First-principles data

Crystal & Space group & Case & Functional & Calculated energy gap of a single layer in vacuum [eV] \\
\hline
delta-GaSe & P63mc & orbitals: Ga Se & r²SCAN+rVV10 & 2.55 \\
LaS3 & Cmcm, orthorhombic & - & r²SCAN+D4 & 0.00 \\